First-principles data

| formula | system | theory | remark | initial-state chemical shift of the O 1s binding energy from its mean in the defect-free film [eV] | O 1s binding energy shift in the initial-state approximation, relative to the same atom without the defect [eV] |
|---|---|---|---|---|---|
| a-Ga-Zn-O (cation ratio Ga:Zn = 5:1) | O atom (bonded to 3 Ga and 1 Zn; 2.63 Å from the defect) at interstitial H (charge +1; as a hydroxyl; nearest metals Ga at 2.3 Å, Zn at 2.3 Å, Ga at 2.6 Å, Ga at 2.7 Å and Ga at 2.8 Å) | r²SCAN | not checked against measurements; a learned potential made the glass; includes a lasting rearrangement of the glass; without the cell's charged background, about 0.2 eV higher per unit of positive charge; with the core hole its sign may differ | 0.24 | -0.38 |
| amorphous In-Ga-Zn-O (In:Ga:Zn = 3:1:1) | O atom (bonded to 2 In and 2 Ga; 2.78 Å from the defect) at an O vacancy holding one H (charge +1; as H on metal; the missing O was bonded to 1 In and 2 Ga; nearest metals Ga at 1.9 Å, Ga at 2.2 Å, In at 2.8 Å, In at 3.4 Å and In at 3.5 Å) | r²SCAN | not checked against measurements; a learned potential made the glass; without the cell's charged background, about 0.2 eV higher per unit of positive charge; with the core hole its sign may differ | 0.55 | 0.21 |
| a-Ga-Zn-O (cation ratio Ga:Zn = 1:2) | O atom (bonded to 2 Ga and 1 Zn; 2.84 Å from the defect) at interstitial H (charge -1; as a hydroxyl; nearest metals Zn at 2.5 Å, Zn at 2.6 Å, Ga at 2.7 Å, Zn at 2.7 Å and Ga at 2.7 Å) | r²SCAN | not checked against measurements; a learned potential made the glass; metals trap two of the electrons, and in HSE06 such forms are almost never as stable as charge +1; includes a lasting rearrangement of the glass; without the cell's charged background, about 0.2 eV higher per unit of positive charge; with the core hole its sign may differ | 0.33 | 0.47 |
| a-In-Ga-O (cation ratio In:Ga = 1:5) | O atom (bonded to 2 In and 1 Ga; 3.69 Å from the defect) at interstitial H (charge -1; as a hydroxyl; nearest metals In at 2.5 Å, Ga at 2.6 Å, Ga at 2.6 Å, In at 3.0 Å and Ga at 3.2 Å) | r²SCAN | not checked against measurements; a learned potential made the glass; metals trap two of the electrons, and in HSE06 such forms are almost never as stable as charge +1; without the cell's charged background, about 0.2 eV higher per unit of positive charge; with the core hole its sign may differ | -0.10 | -0.02 |
| InGaZnO4 in the amorphous state | O atom (bonded to 2 Ga and 1 Zn; 3.40 Å from the defect) at an O vacancy holding one H (charge -1; as H on metal; the missing O was bonded to 1 In and 2 Ga; nearest metals Ga at 1.7 Å, Ga at 1.8 Å, In at 2.4 Å, Zn at 2.8 Å and Zn at 3.2 Å) | r²SCAN | not checked against measurements; a learned potential made the glass; metals trap two of the electrons, and in HSE06 such forms are almost never as stable as charge +1; without the cell's charged background, about 0.2 eV higher per unit of positive charge; with the core hole its sign may differ | 0.30 | 0.09 |
| Ga2O3 in the amorphous state | O atom (bonded to 3 Ga; 3.10 Å from the defect) at an O vacancy (charge +2; the missing O was bonded to 3 Ga; nearest metals Ga at 2.2 Å, Ga at 2.5 Å, Ga at 2.5 Å, Ga at 3.0 Å and Ga at 3.6 Å) | r²SCAN | not checked against measurements; a learned potential made the glass; without the cell's charged background, about 0.2 eV higher per unit of positive charge; with the core hole its sign may differ | -0.06 | 0.07 |
| amorphous In-Ga-Zn-O (In:Ga:Zn = 4:1:1) | O atom (bonded to 3 In and 1 Ga; 2.69 Å from the defect) at an O vacancy holding two H (charge 0; as two H on metals; the missing O was bonded to 3 In; nearest metals In at 2.1 Å, In at 2.2 Å, In at 2.2 Å, In at 3.0 Å and In at 3.4 Å) | r²SCAN | not checked against measurements; a learned potential made the glass; with the core hole its sign may differ | 0.39 | -0.12 |
| a-Ga-Zn-O (cation ratio Ga:Zn = 1:1) | O atom (bonded to 1 Ga and 2 Zn; 3.54 Å from the defect) at interstitial H (charge -1; as a hydroxyl; nearest metals Ga at 2.4 Å, Ga at 2.6 Å, Zn at 2.7 Å, Ga at 2.8 Å and Ga at 2.8 Å) | r²SCAN | not checked against measurements; a learned potential made the glass; metals trap two of the electrons; without the cell's charged background, about 0.2 eV higher per unit of positive charge; with the core hole its sign may differ | -0.08 | 0.31 |
| a-Ga-Zn-O (cation ratio Ga:Zn = 1:5) | O atom (bonded to 1 Ga and 3 Zn; 3.59 Å from the defect) at interstitial H (charge -1; as a hydroxyl; nearest metals Zn at 2.4 Å, Ga at 2.4 Å, Zn at 2.5 Å, Zn at 2.7 Å and Zn at 2.7 Å) | r²SCAN | not checked against measurements; a learned potential made the glass; metals trap two of the electrons, and in HSE06 such forms are almost never as stable as charge +1; includes a lasting rearrangement of the glass; without the cell's charged background, about 0.2 eV higher per unit of positive charge; with the core hole its sign may differ | 0.36 | 0.17 |
| amorphous Ga-Zn oxide (Ga:Zn = 2:1) | O atom (bonded to 2 Ga and 1 Zn; 3.09 Å from the defect) at an O vacancy (charge 0; the missing O was bonded to 2 Ga and 1 Zn; nearest metals Ga at 1.4 Å, Ga at 1.7 Å, Zn at 2.3 Å, Ga at 3.1 Å and Ga at 3.1 Å) | r²SCAN | not checked against measurements; a learned potential made the glass; with the core hole its sign may differ | -0.39 | -0.15 |
| amorphous In-Zn oxide (In:Zn = 1:3) | O atom (bonded to 1 In and 3 Zn; 3.48 Å from the defect) at an O vacancy holding one H (charge -1; as H on metal; the missing O was bonded to 3 In and 1 Zn; nearest metals In at 1.6 Å, In at 2.0 Å, Zn at 2.3 Å, In at 2.7 Å and In at 3.6 Å) | r²SCAN | not checked against measurements; a learned potential made the glass; it may ionize in a larger cell; metals trap two of the electrons, and in HSE06 such forms are almost never as stable as charge +1; without the cell's charged background, about 0.2 eV higher per unit of positive charge; with the core hole its sign may differ | -0.27 | -0.07 |
| a-In-Ga-O (cation ratio In:Ga = 1:2) | O atom (bonded to 1 In and 2 Ga; 3.06 Å from the defect) at interstitial H (charge -1; as H on metal; nearest metals Ga at 1.8 Å, In at 2.1 Å, In at 2.4 Å, In at 3.3 Å and Ga at 3.5 Å) | r²SCAN | not checked against measurements; a learned potential made the glass; usually not the lowest form at this charge; includes a lasting rearrangement of the glass; without the cell's charged background, about 0.2 eV higher per unit of positive charge; with the core hole its sign may differ | -0.17 | -0.11 |